Calculated properties

γ-indium monoselenide / PET-OMat-S+D3(BJ) (machine-learned potential) / volume per atom 29.3 Å^3/atom